Computed values

Al<sub>2</sub>Te<sub>3</sub> (space group R-3m) | rVV10 | volume: 28 Å³/atom
InAu<sub>2</sub>LaO<sub>4</sub> (space group P-3m1) | SevenNet-0 (machine-learned potential) | shear modulus (Hill average): 14.84 GPa | Young's modulus (Hill average): 42.17 GPa | elastic constant C11: 112.7 GPa | elastic constant C12: 66.67 GPa | elastic constant C13: 70.30 GPa | elastic constant C33: 182.1 GPa
LaNaS<sub>2</sub> (space group R-3m) | PBEsol+SOC | calculated band gap: 2.4 eV
Ga<sub>4</sub>InP<sub>2</sub>As<sub>3</sub> (space group R3m), (0001) plane strained biaxially by -2.4% | DFT (PBEsol) | volume: 22 Å³/atom
AlB<sub>2</sub>N<sub>3</sub> (space group Cm) | r²SCAN+rVV10 | shortest distance from Al to its first shell of neighbours: 1.824 Å | longest distance from Al to its first shell of neighbours: 1.924 Å
SrSi<sub>2</sub> (space group P4<sub>3</sub>32) | r2SCAN meta-GGA | bulk modulus: 64 GPa; vs experiment: bulk modulus = 50.3 GPa (SrSi2 type)
DyCoSi3 (space group I4mm) | MACE-MPA-0 (machine-learned potential) | bulk modulus: 125 GPa
β-ZrSi (space group Cmcm), +2.4% uniaxial strain along [010] | r2SCAN meta-GGA | density of states within about 0.2 eV of the Fermi level: 0.275 states/eV per atom | mean Fermi velocity: 5.315 10⁵ m/s | energy relative to the unstrained cell: 9.231 meV/atom | uniaxial stress, positive in tension: 6.845 GPa
Cd<sub>2</sub>MgSTe<sub>2</sub> (space group Cm) | r2SCAN meta-GGA | bulk modulus: 45 GPa
Li2CaI4 (space group C2/m) | DFT (PBEsol) | bulk modulus: 13 GPa
GaPbTlBr<sub>6</sub> (space group P3) | r2SCAN meta-GGA | energy of formation: -1.1 eV/atom
HgInAsSe (space group R3m) | vdW-DF3-opt2 | calculated band gap: 0.0 eV
TiCrNaS<sub>4</sub> (space group Cm) | r2SCAN meta-GGA | net moment: 0.4 μB/atom
KSbTe<sub>2</sub> (space group P4mm) | B3LYP | volume: 42 Å³/atom
RuTa<sub>5</sub> (space group P4/mmm) | OFR2 | calculated band gap: 0.0 eV
Zr<sub>6</sub>CB<sub>5</sub> (space group P4/mmm) | SevenNet-l3i5 (machine-learned potential) | volume: 15 Å³/atom
W2TiC2Si (space group Amm2) | MACE-MPA-0 (machine-learned potential) (remark: without LO-TO splitting) | top optical phonon: 570 cm-1
La<sub>2</sub>S<sub>3</sub> (space group C2/c) | optB88-vdW | calculated band gap: 1.9 eV; vs experiment: La2S3 (phase not stated): band gap = 2.77 eV
Mn3Co4Ru2Bi3 (space group Imm2) | HSE06 hybrid DFT | net moment: 1.6 μB/atom
Zn<sub>2</sub>CdS<sub>3</sub> (space group Cc) | DFT-LDA | volume: 21 Å³/atom
NbTi2C2N (space group P3m1) | vdW-DF3-opt2 | volume: 10 Å³/atom
HgAg<sub>2</sub>GeSe<sub>4</sub> (space group I-42m) | BLYP+D3(BJ) | volume: 27 Å³/atom
InSbS4 (space group P2/m), -0.5% uniaxial strain along [010] | optPBE-vdW | energy relative to the unstrained cell: 0.202 meV/atom | uniaxial stress, positive in tension: -0.488 GPa
InGaB2N4 (space group Amm2), +2.4% uniaxial strain along [010] | r²SCAN+D3(BJ)-ATM | energy relative to the unstrained cell: 4.950 meV/atom | uniaxial stress, positive in tension: 6.879 GPa
CuZn2GaS4 (space group I-4) | DFT (PBEsol) | calculated band gap: 1.2 eV
CuMoZrHf (space group P4mm) | DFT (PBEsol) | lowest optical phonon at the zone centre (negative if imaginary): 92.69 cm⁻¹ | resistivity from phonons at 300 K (in the basal plane): 26.07 μΩ cm | resistivity from phonons at 300 K (along c): 26.84 μΩ cm | electron-phonon coupling constant λ: 0.570 | electrons' mean free path at 300 K: 4.090 nm
In<sub>2</sub>Cd<sub>3</sub>MgCa<sub>6</sub> (space group I4mm) | r2SCAN meta-GGA | density of states within about 0.4 eV of the Fermi level: 0.545 states/eV per atom
Sn<sub>4</sub>GaZnCo<sub>6</sub> (space group P6/mmm) | HSE06 hybrid DFT | density of states within about 0.4 eV of the Fermi level: 0.276 states/eV per atom | spin polarisation near the Fermi level: -12.22 % | largest spin moment on one atom: 1.717 μB
Ga<sub>3</sub>In<sub>3</sub>SSe<sub>5</sub> (space group Cm), (001) plane strained biaxially by +0.5% | rVV10 | calculated smallest direct gap: 0.222 eV
Hg<sub>2</sub>Cd<sub>4</sub>S<sub>4</sub>TeSe (space group P1), (001) plane strained biaxially by +4.5% | DFT-LDA | volume: 28 Å³/atom
MoSc<sub>2</sub>B<sub>6</sub> (space group P6/mmm) | DFT (PBEsol) | energy of formation: -0.9 eV/atom
ZnCu<sub>2</sub>I<sub>4</sub> (space group P-42m) | HSE06 hybrid DFT | mean electron mass: 0.25 m_e